DFT results

Calculations on *RhH(CO)4 → *Rh(CO)4 + *H on CO*-precovered Rh(111), 7.9 CO* nm⁻² (in-plane cell area 1.01 nm²) with harmonic transition-state theory on rev-vdW-DF2 (remark: this method missed its lab check on clean surfaces' barriers; a bond is so stretched that an adsorbate may be little more than its pieces; a ligand is bound by another atom than usual; a pose with a barely broken bond is lower; an adsorbed state may be short-lived; only an estimate, as no saddle converged; may be too fast, as any rise to the separated fragments isn't counted) yield a log10 of the forward rate constant in s⁻¹ (200 °C) of 12.6, a log10 of the forward rate constant in s⁻¹ (300 °C) of 12.9 and a log10 of the forward rate constant in s⁻¹ (400 °C) of 13.0.

Calculations on the reaction Ir(EtCp)* → Ir* + (EtCp)* on Ir(211) with harmonic transition-state theory on rev-vdW-DF2 (remark: this method missed its lab check on barriers; an adsorbate's ring lies on the surface, and has nearly left its metal; the saddle has no imaginary mode on a rigid slab; the barrier may be too low, as DFT didn't follow the whole path; a much lower path may exist) yield a log10 of the forward rate constant in s⁻¹ (200 °C) of -1.0, a log10 of the forward rate constant in s⁻¹ (300 °C) of 1.5 and a log10 of the forward rate constant in s⁻¹ (400 °C) of 3.3.

With harmonic transition-state theory on rev-vdW-DF2, we obtain for the bond-breaking step MoOCl4* → MoOCl3* + Cl* on chlorine-precovered molybdenum (321), 7.2 Cl nm⁻² (in-plane cell area 1.11 nm²) (remark: this method missed its lab check on clean surfaces' barriers; an adsorbed state may be short-lived; it may split as it lands; the saddle has no imaginary mode on a rigid slab; the layer rearranges into a higher form than its reference, and a lower one may exist; may be too fast, as any rise to the separated fragments isn't counted) a log10 of the forward rate constant in s⁻¹ (200 °C) of 11.2, a log10 of the forward rate constant in s⁻¹ (300 °C) of 11.6 and a log10 of the forward rate constant in s⁻¹ (400 °C) of 11.9.

With harmonic transition-state theory on optB88-vdW//rev-vdW-DF2, we obtain for the reaction Ru(acac)2(CO)2* + O* → Ru(acac)(CO)2* + CH3C(O)2CHC(CH3)O* on Ru(10-11) (acac: acetylacetonate) (remark: the same calculation in rev-vdW-DF2 missed its lab check on barriers; the saddle is only one stage's, and another may be higher; the barrier may be far too high, as the path may not begin at the reactant's lowest pose; DFT didn't follow the whole path) a log10 of the forward rate constant in s⁻¹ (200 °C, per site at unit coverages) of -7.3, a log10 of the forward rate constant in s⁻¹ (300 °C, per site at unit coverages) of -3.8, a log10 of the forward rate constant in s⁻¹ (400 °C, per site at unit coverages) of -1.4 and a log10 of the backward rate constant in s⁻¹ (300 °C, per site at unit coverages) of -5.9.

Calculations on the reaction CCHCH2O* + O* → CCHCHO* + OH* on the Pt(111) surface with harmonic transition-state theory on RPBE//rev-vdW-DF2 yield a log10 of the forward rate constant in s⁻¹ (200 °C, per site at unit coverages) of 1.9, a log10 of the forward rate constant in s⁻¹ (300 °C, per site at unit coverages) of 3.9, a log10 of the forward rate constant in s⁻¹ (400 °C, per site at unit coverages) of 5.3 and a log10 of the backward rate constant in s⁻¹ (300 °C, per site at unit coverages) of -2.3.

With harmonic transition-state theory on rev-vdW-DF2, we obtain for the reaction Al(N(CH3)2)(acac)* → Al(acac)* + N(CH3)2* on Al/Cu-terminated η2-CuAl(001) (axes b < c < a) (acac: acetylacetonate) (remark: this method missed its lab check on barriers; the saddle has no imaginary mode on a rigid slab) a log10 of the forward rate constant in s⁻¹ (200 °C) of 2.1, a log10 of the forward rate constant in s⁻¹ (300 °C) of 4.1, a log10 of the forward rate constant in s⁻¹ (400 °C) of 5.5 and a log10 of the backward rate constant in s⁻¹ (300 °C, per site at unit coverages) of 7.9.

Calculations on AlH(CH3)I* → AlH(CH3)* + I* on Al/Cu-terminated θ-CuAl2(101) with harmonic transition-state theory on RPBE//rev-vdW-DF2 (remark: the saddle has no imaginary mode on a rigid slab) yield a log10 of the forward rate constant in s⁻¹ (200 °C) of 12.1, a log10 of the forward rate constant in s⁻¹ (300 °C) of 12.2, a log10 of the forward rate constant in s⁻¹ (400 °C) of 12.3, a log10 of the backward rate constant in s⁻¹ (300 °C, per site at unit coverages) of 10.5 and a log10 of the reaction probability per collision from the gas (300 °C) of 0.0.

Calculations on the reaction Co(iPr-amd)2* → Co(CH3CH(CH3)NC(CH2)NCH(CH3)CH3)(iPr-amd)* + H* on Co/Si-terminated CoSi2(110) (iPr-amd: N,N'-diisopropylacetamidinate) with harmonic transition-state theory on optB88-vdW//rev-vdW-DF2 (remark: the same calculation in rev-vdW-DF2 missed its lab check on barriers; the barrier may be far too high, as the path may not begin at the reactant's lowest pose) yield a log10 of the forward rate constant in s⁻¹ (200 °C) of 6.9, a log10 of the forward rate constant in s⁻¹ (300 °C) of 7.8, a log10 of the forward rate constant in s⁻¹ (400 °C) of 8.4, a log10 of the backward rate constant in s⁻¹ (300 °C, per site at unit coverages) of 5.5 and a log10 of the reaction probability per collision from the gas (300 °C) of 0.0.

Calculations on the reaction Al(acac)* → Al* + acac* on Al-terminated NiAl(100) (acac: acetylacetonate) with harmonic transition-state theory on rev-vdW-DF2 (remark: this method missed its lab check on barriers; DFT didn't follow the whole path) yield a log10 of the forward rate constant in s⁻¹ (200 °C) of 8.9, a log10 of the forward rate constant in s⁻¹ (300 °C) of 9.6, a log10 of the forward rate constant in s⁻¹ (400 °C) of 10.1 and a log10 of the backward rate constant in s⁻¹ (300 °C, per site at unit coverages) of 4.2.

With harmonic transition-state theory on optB88-vdW//rev-vdW-DF2, we obtain for the reaction Ti(N(CH3)2)3(Cp)* → Ti(N(CH3)2)2(Cp)* + N(CH3)2* on Si-terminated C54-TiSi2(111) precovered with 4.4 I per nm² (in-plane cell area 1.82 nm²) (remark: the same calculation in rev-vdW-DF2 missed its lab check on clean surfaces' barriers; the layer rearranges into a higher form than its reference, and a lower one may exist; may be too fast, as any rise to the separated fragments isn't counted) a log10 of the forward rate constant in s⁻¹ (200 °C) of 2.0, a log10 of the forward rate constant in s⁻¹ (300 °C) of 3.6, a log10 of the forward rate constant in s⁻¹ (400 °C) of 4.8 and a log10 of the reaction probability per collision from the gas (300 °C, if the layer doesn't block it) of -7.8.

With harmonic transition-state theory on optB88-vdW//rev-vdW-DF2, we obtain for CHC(CH)O(a) → CHCO(a) + CH(a), RuAl(110), Al/Ru termination (remark: the same calculation in rev-vdW-DF2 missed its lab check on barriers) a log10 of the forward rate constant in s⁻¹ (200 °C) of 9.3, a log10 of the forward rate constant in s⁻¹ (300 °C) of 10.1, a log10 of the forward rate constant in s⁻¹ (400 °C) of 10.6 and a log10 of the backward rate constant in s⁻¹ (300 °C, per site at unit coverages) of 4.2.

With harmonic transition-state theory on RPBE//rev-vdW-DF2, we obtain for the reaction Al(CH3)3* → Al(CH3)2* + CH3* on Al-terminated γ-TiAl(110) precovered with 4.4 N(CH3)2 per nm² (1.37 nm² cell) (remark: an adsorbed state may be short-lived; it may split as it lands; the saddle has no imaginary mode on a rigid slab; the layer rearranges into a higher form than its reference, and a lower one may exist; the reactant is unbound in this method, so this means little) a log10 of the forward rate constant in s⁻¹ (200 °C) of -18.1, a log10 of the forward rate constant in s⁻¹ (300 °C) of -13.4 and a log10 of the forward rate constant in s⁻¹ (400 °C) of -10.0.

With harmonic transition-state theory on RPBE//rev-vdW-DF2, we obtain for the reaction Co(tmeda)Cl2* → CoCl2* + tmeda* on Co/Si-terminated CoSi(100) precovered with 6.4 Cl per nm² (1.56 nm² cell, tmeda: tetramethylethylenediamine) (remark: the barrier may be far too high, as the path may not begin at the reactant's lowest pose; only an estimate, as no saddle converged; may be too fast, as any rise to the separated fragments isn't counted; the reactant is unbound in this method, so this means little) a log10 of the forward rate constant in s⁻¹ (200 °C) of 4.5, a log10 of the forward rate constant in s⁻¹ (300 °C) of 6.0 and a log10 of the forward rate constant in s⁻¹ (400 °C) of 7.1.

With harmonic transition-state theory on rev-vdW-DF2, we obtain for dissociative loss of F from Al(CH3CH(CH2)CH3)3F* to Al(CH3CH(CH2)CH3)3* + F* on Al-terminated ZrAl3(110) of D0₂₃ type (remark: this method missed its lab check on barriers; only an estimate, as no saddle converged; a reactant or product has no intact minimum) a log10 of the forward rate constant in s⁻¹ (200 °C) of 4.3, a log10 of the forward rate constant in s⁻¹ (300 °C) of 5.8 and a log10 of the forward rate constant in s⁻¹ (400 °C) of 6.9.

With harmonic transition-state theory on optB88-vdW//rev-vdW-DF2, we obtain for the reaction Hf(N(CH3)2)3Cp(NH)* → Hf(HN(CH3)2)(N(CH3)2)2CpN* on Hf/N-terminated HfN(100) (remark: the same calculation in rev-vdW-DF2 missed its lab check on barriers) a log10 of the forward rate constant in s⁻¹ (200 °C) of -15.1, a log10 of the forward rate constant in s⁻¹ (300 °C) of -9.9, a log10 of the forward rate constant in s⁻¹ (400 °C) of -6.3 and a log10 of the backward rate constant in s⁻¹ (300 °C) of -2.6.

Calculations on the reaction Al(Cp)* → Al* + (Cp)* on Al-terminated Ni2Al3(10-11) with harmonic transition-state theory on r²SCAN+rVV10//rev-vdW-DF2 (remark: the same calculation in rev-vdW-DF2 missed its lab check on barriers) yield a log10 of the forward rate constant in s⁻¹ (200 °C) of 9.4, a log10 of the forward rate constant in s⁻¹ (300 °C) of 9.9, a log10 of the forward rate constant in s⁻¹ (400 °C) of 10.2, a log10 of the backward rate constant in s⁻¹ (300 °C, per site at unit coverages) of 4.4 and a log10 of the reaction probability per collision from the gas (300 °C) of 0.0.

Calculations on the reaction SiH2Cl2* → SiH2Cl* + Cl* on Ni/Si-terminated NiSi(111) precovered with 1.9 (Cp) per nm² (1.54 nm² cell) with harmonic transition-state theory on RPBE//rev-vdW-DF2 (remark: an adsorbed state may be short-lived; getting through the layer probably has a higher barrier; only an estimate, as no saddle converged; the reactant is unbound in this method, so this means little) yield a log10 of the forward rate constant in s⁻¹ (200 °C) of 9.4, a log10 of the forward rate constant in s⁻¹ (300 °C) of 9.7 and a log10 of the forward rate constant in s⁻¹ (400 °C) of 9.9.